r2SCAN+U gives YCoMnO5 (yttrium cobalt manganese oxide) (space group Pbam) a formation energy of -2.4 eV per atom. the RPA on formation and cohesion (on r2SCAN's orbitals) gives the Sc-Zr-Ta-Os compound ScZrTa3Os5 (space group R3m) a cohesive energy by the RPA of 8.16 eV per atom.